First-principles data

We ran rev-vdW-DF2//r2SCAN+rVV10 on the reaction MoCl5 → MoCl4* + Cl* at a full inhibitor layer of thiophene (bound by thiophene → C4H4S*; 2.6 per nm²), less one molecule per cell, on bare Mo(110) (1.54 nm² cell) (remark: not checked against measurements) and found that its final-state energy with products adsorbed, relative to reactants at infinite separation is -6.61 eV.